Formula, Symmetry, Case, Functional, Remark, E_vac − EF [eV]
AgAu3Sc2, -, "(110) film, around 12 Å in thickness", PBEsol, -, 4.28
CrTa2, #139, "(001) facet, 4.8 Å thick layer", PBEsol, -, 3.87
Ni7Ti6, #166, "(10-11) facet, 8.1 Å thick layer", r2SCAN+rVV10, -, 4.08
SnWS4, #59, "sheet, layer count 2", rVV10, -, 6.06
Ga2Pt4Ca3, #12, "(010) facet, 8.5 Å thick layer", WC, -, 3.35
AgPt2Ru3, #8, "(010) facet, 4.1 Å thick layer", r2SCAN, -, 4.62
TiNb3Hf2C6, #12, "(100) facet, 9.5 Å thick layer", vdW-DF-C09, -, 3.42
In4CuAu, #123, "(101) facet, 3.7 Å thick layer", PBEsol, doubtful, 3.98
RhTaSi, #62, "(100) facet, 9.5 Å thick layer", BEEF-vdW, -, 4.96
GaZn2Ir3, #65, "(010) facet, 19.1 Å thick layer", OFR2, -, 4.98
RhFe5, #12, "(100) facet, 8.6 Å thick layer", r2SCAN+rVV10, -, 3.77
CoHfAs, #62, "(010) facet, 9.4 Å thick layer", r2SCAN, -, 4.25
YTi2Al4, I4/mmm, "(100) surface, 10.3 Å film", rMS-RPBEl, -, 4.27
RuBaP, #129, "(100) facet, 6.0 Å thick layer", vdW-DF2, -, 3.28
TiNbNi2Zn2, -, "(10-10) film, about 15 Å thick, with Pd for the outermost Ni", r2SCAN, -, 4.73
Zn2AgHf2, #127, "(101) facet, 10.2 Å thick layer", PBEsol, -, 3.85